PBEsol gives AgLiWO4 (I-4) (on the lattice of NaLiWO4) an elastic constant C33 of 46.65 GPa, an elastic constant C44 of 13.00 GPa, a Poisson's ratio (Hill average) of 0.361, a longitudinal speed of sound in a polycrystal of 3.036 km/s, a transverse speed of sound in a polycrystal of 1.416 km/s and an elastic Debye temperature of 187.3 K.